{"formula": "RuVO4", "sg": "Cmmm, no. 65", "xc": "BLYP", "lowest Γ-point phonon frequency excluding acoustic modes (imaginary reported as negative) [cm^-1]": -302.3}
{"formula": "AlCo", "sg": "P4/nmm, no. 129", "xc": "RPBE", "E_f [eV atom⁻¹]": -0.2, "experiment": "AlCo (CsCl type, Pm-3m): formation enthalpy -26.4 kcal/mol"}